{"compound": "hydroxylated (101) face of α-cristobalite SiO₂ with 4.9 OH nm⁻² present as single silanols", "system": "band of the bend of OH bonded to Si (mixed with the motion of the slab's own bonds; Si-O stretch of OH bonded to Si; the higher in wavenumber of 2 such; 4 modes per cell) at the reacting site before the step O-H* + Hf(OMe)4 → O-Hf(OMe)3* + MeOH, lateral cell size 1.6 nm²", "method": "r²SCAN+rVV10", "share of the named motion in the band [%]": 67}